Ba1 Ca2 Pt1 Y1 (space group No. 123) / r²SCAN / width of the hyperbolic frequency range: 0.00 eV / average interband ε₂ between 800 and 2500 nm: 27
CaMg2Cu2Si2 (space group R-3m) / r²SCAN / width of the hyperbolic frequency range: 0.13 eV / average interband ε₂ between 800 and 2500 nm: 4.3
Au2 Ga1 Sn1 (space group No. 59) / r²SCAN / width of the hyperbolic frequency range: 0.00 eV / average interband ε₂ between 800 and 2500 nm: 53
Ag1 Ca2 Zn5 (space group No. 63) / r²SCAN / width of the hyperbolic frequency range: 0.00 eV / average interband ε₂ between 800 and 2500 nm: 54
Mg1 Rh1 Zn1 (space group No. 74) / r²SCAN / width of the hyperbolic frequency range: 0.00 eV / average interband ε₂ between 800 and 2500 nm: 28
C14 Laves phase TbTc₂ / r²SCAN / width of the hyperbolic frequency range: 0.00 eV / average interband ε₂ between 800 and 2500 nm: 69
BaMg9Ga3 (space group C2/m) / r²SCAN / width of the hyperbolic frequency range: 0.00 eV / average interband ε₂ between 800 and 2500 nm: 63
Mg2 Pt1 Sr1 (space group No. 63) / r²SCAN / width of the hyperbolic frequency range: 0.00 eV / average interband ε₂ between 800 and 2500 nm: 32